First-principles data

r2SCAN predicts that Cd5STe4 (space group R-3m) has a volumetric mass density of 6.900 g/cm3, an average nearest-neighbor distance of 2.964 Å, a unit cell dimension a of 4.210 Å, a cell length c of 51.95 Å and a mean distance d_avg of the 6 nearest atoms from the Cd site of 2.987 Å.
PBEsol predicts that lead manganese telluride (PbMn6Te7) (space group No. 160) (remark: doubtful) has a volumetric mass density of 5.309 g/cm3, an average nearest-neighbor distance of 2.713 Å, a unit cell dimension a of 4.452 Å, a cell length c of 78.16 Å and a mean distance d_avg of the 4 nearest atoms from the Mn site of 2.700 Å.
r2SCAN gives Sc2Ir3In2 (space group R3m) a volumetric mass density of 11.50 g/cm3, an average nearest-neighbor distance of 2.723 Å, a unit cell dimension a of 4.544 Å, a cell length c of 21.71 Å and a mean first-shell distance at the In site of 2.895 Å.
Experimentally, Se (metallic, P3121) has a density of 4.79 g/cm³ (298 K). r2SCAN+D3(BJ) predicts that elemental selenium (space group No. 166) has a volumetric mass density of 5.093 g/cm3, an average nearest-neighbor distance of 2.158 Å, a cell length c of 15.26 Å and a mean first-shell distance at the Se site of 2.158 Å.